Task: estimate the DFT-r2SCAN result for monoclinic SrP$_{3}$ (space group #12).
Answer: highest longitudinal-optic (LO) polar mode frequency 442 cm^-1

Task: estimate the r²SCAN + SOC result for BaAg2GeSe4 (space group I222) (remark: The undoped crystal's own electrons and holes change the coefficient by 10 μV/K or more up to 10¹⁸ per cm³ at 600 K and up to 10¹⁹ at 900 K, and the second set's often at heavier doping and lower temperature too. Those values hang on the gap, and on giving electrons and holes the same relaxation time. r2SCAN usually makes a gap too narrow. HSE06 gives these bands a gap of 0.93 eV).
Answer: Seebeck coefficient at zero doping and 300 K with 1/τ(E) ∝ DOS(E) 150 μV/K, Seebeck coefficient at zero doping and 600 K with 1/τ(E) ∝ DOS(E) 100 μV/K and Seebeck coefficient at zero doping and 900 K with 1/τ(E) ∝ DOS(E) 88 μV/K

Q: What does DFT-r2SCAN give for cubic Li$_{2}$AgSn (space group #216)?
A: The λ$_{e}$-ph is 0.36, the share of the total EPC constant due to the three lowest-frequency phonon branches is 43 %, the superconducting critical temperature T$_{c}$ is 0.00 K, the superconducting critical temperature T$_{c}$ (anisotropic calculation) is 0.00 K, the γ (with electron-phonon mass enhancement) is 3.3 mJ/(K² mol of formula units) and the DOS at E$_{F}$ summed over both spin channels is 0.26 per eV per atom.

Task: estimate the DFT-r2SCAN result for wurtzite AlAs.
Answer: frequency of the strongest Raman-active phonon 354 cm^-1, area percentage of the strongest Raman peak 47, scattering efficiency of the most intense Raman band 180 ×10⁻⁹ per cm per sr, Raman scattering efficiency dS/dΩ summed over all modes 390 ×10⁻⁹ per cm per sr and Tr(ε$_{∞}$)/3 8.20
In the lab, AlAs (sphalerite, F-43m) shows an electronic permittivity of 8.16 (extrapolated to high frequency).

Task: estimate the r²SCAN+U result for Mg2SnVO6 (space group P1).
Answer: highest lattice vibrational frequency 783 cm^-1, highest zone-centre LO frequency 783 cm^-1, ⟨ω$_{ph}$⟩ 390 cm^-1, equivalent Debye temperature for the first phonon frequency moment 749 K, largest phonon DOS gap 54 cm^-1 and ZPE 72.6 meV per atom

Task: estimate the r²SCAN + SOC result for tetragonal BaCu$_{2}$Se$_{2}$ (space group #139) (remark: The undoped crystal's own electrons and holes change the coefficient by 10 μV/K or more up to 10¹⁸ per cm³ at 600 K and up to 10¹⁹ at 900 K, and the second set's often at heavier doping and lower temperature too. Those values, of which some even have their sign reversed, hang on the gap, and on giving electrons and holes the same relaxation time. r2SCAN usually makes a gap too narrow. HSE06 gives these bands a gap of 1.16 eV).
Answer: undoped electrical conductivity over relaxation time at 300 K 1.1e-05 ×10¹⁸ per Ω m s, undoped electrical conductivity over relaxation time at 600 K 0.019 ×10¹⁸ per Ω m s and undoped electrical conductivity over relaxation time at 900 K 0.29 ×10¹⁸ per Ω m s

Task: estimate the DFT-r2SCAN result for orthorhombic MgZr$_{2}$O$_{5}$ (space group #63) (evaluated at temperature T = 600 K).
Answer: cubic force at classical thermal amplitudes (% of harmonic) 19, four-phonon share of heat-carrying phonon scattering in per cent 15 and percentage contribution of tunneling to thermal conductivity 15

Task: estimate the DFT-PBEsol result for tetragonal MnAu$_{4}$ (space group #87).
Answer: electronic mean free path λ at T = 300 K weighted by contribution to the current 33 nm and current spin polarization (majority spin positive) 65 %